We ran r2SCAN meta-GGA on L21 InPt2Sc and found that its lattice constant a is 6.557 Å, its density is 12.96 g/cm³ and its mean distance to the nearest neighbour is 2.839 Å.
When TiBaAs2O8 (C2/m, no. 12) is calculated with r2SCAN meta-GGA, the lattice constant a is 8.373 Å, the lattice constant b is 5.444 Å, the lattice constant c is 7.820 Å, the density is 4.327 g/cm³, the mean distance to the nearest neighbour is 1.790 Å and the β of the conventional cell is 94.44 °.
We ran HSE06 hybrid DFT on MgHN (Ama2) and found that its lattice constant a is 5.530 Å, its lattice constant b is 4.566 Å, its lattice constant c is 4.529 Å, its density is 2.284 g/cm³, its mean distance to the nearest neighbour is 1.394 Å and its mean distance from Mg to its 4 nearest neighbours is 2.126 Å.
When ordered Mg0.5Cd0.5S (P3m1, no. 156) (uniaxial strain ε = -2% along [1-100]) is calculated with r2SCAN meta-GGA, the lattice constant a is 4.040 Å, the lattice constant c is 6.657 Å, the density is 3.494 g/cm³, the mean distance to the nearest neighbour is 2.469 Å, the shortest distance from Mg to its first shell of neighbours is 2.447 Å and the longest distance from Mg to its first shell of neighbours is 2.466 Å.
We ran r2SCAN meta-GGA on Si2CSn (Fmm2) (+3.6% biaxial strain in the (001) plane) and found that its lattice constant a is 3.809 Å, its lattice constant b is 9.273 Å, its lattice constant c is 8.864 Å, its density is 3.964 g/cm³, its mean distance to the nearest neighbour is 2.023 Å and its shortest distance from Si to its first shell of neighbours is 1.942 Å.
When HgZnPt2Hf2 (C2/m, no. 12) (biaxial ε∥ = -0.8%, (001) plane) is calculated with r2SCAN meta-GGA, the lattice constant a is 8.857 Å, the lattice constant b is 4.379 Å, the lattice constant c is 5.506 Å, the density is 15.81 g/cm³, the mean distance to the nearest neighbour is 2.706 Å and the shortest distance from Zn to its first shell of neighbours is 2.683 Å.
When ordered YP0.75Sb0.25 (Cmmm, no. 65) is calculated with DFT (PBEsol), the lattice constant a is 8.135 Å, the lattice constant b is 11.47 Å, the lattice constant c is 4.039 Å, the density is 5.024 g/cm³ and the mean distance to the nearest neighbour is 2.823 Å.
When AlPd2Nb (P4/mmm, no. 123) (under 2 GPa pressure) is calculated with r2SCAN meta-GGA, the lattice constant a is 2.853 Å, the lattice constant c is 7.335 Å, the density is 9.254 g/cm³, the mean distance to the nearest neighbour is 2.645 Å, the shortest distance from Al to its first shell of neighbours is 2.576 Å and the longest distance from Al to its first shell of neighbours is 2.853 Å.
When Sc2AlN3 (Immm) (at 2.5 GPa) is calculated with DFT (PBEsol), the lattice constant a is 3.050 Å, the lattice constant b is 4.401 Å, the lattice constant c is 9.126 Å, the density is 4.308 g/cm³, the mean distance to the nearest neighbour is 2.119 Å and the shortest distance from N to its first shell of neighbours is 2.084 Å.
We ran r2SCAN meta-GGA on Ga3InNAs3 (Pm, no. 6) (biaxial ε∥ = +2%, (010) plane) and found that its lattice constant a is 5.534 Å, its lattice constant b is 3.818 Å, its lattice constant c is 8.033 Å, its density is 5.506 g/cm³, its mean distance to the nearest neighbour is 2.264 Å and its shortest distance from As to its first shell of neighbours is 2.425 Å.
We ran r2SCAN meta-GGA on Hg4ZnMgSe4Te2 (Cm, no. 8) (under 4 GPa pressure) and found that its lattice constant a is 7.391 Å, its lattice constant b is 12.79 Å, its lattice constant c is 7.001 Å, its density is 7.341 g/cm³, its mean distance to the nearest neighbour is 2.531 Å and its shortest distance from Zn to its first shell of neighbours is 2.386 Å.
We ran r2SCAN meta-GGA on Ru4Sr2Ge2AsP (Amm2, no. 38) (biaxial ε∥ = -1%, (100) plane) and found that its lattice constant a is 5.986 Å, its lattice constant b is 5.898 Å, its lattice constant c is 10.52 Å, its density is 7.429 g/cm³, its mean distance to the nearest neighbour is 2.531 Å and its shortest distance from Ge to its first shell of neighbours is 2.424 Å.